| Formula | System | Functional | Remark | Result |
|---|---|---|---|---|
| gas-phase reaction PBr3 + H2O → PBr2(OH) + HBr | - | transition-state theory on ωB97M-V//PBE0-D3(BJ) | not checked against measurements; the barrier from the reactants' complex may be much higher | log10 k_eff (s⁻¹) per molecule at 100 Pa co-reactant pressure and 200 °C -16.8; log10 k_eff (s⁻¹) per molecule at 100 Pa co-reactant pressure and 300 °C -13.4; log10 k_eff (s⁻¹) per molecule at 100 Pa co-reactant pressure and 400 °C -11.0 |
| BiCl3 adsorbed on the α-cristobalite SiO2 (101) surface (4.9 single silanols nm⁻²) | coverage 0.61 × 10¹⁴ cm⁻², molecular state | r2SCAN+rVV10 | - | Bader charge on the adsorbate (net, positive for electron loss) 0.00 e; ΔE_vac on adsorption 0.61 eV |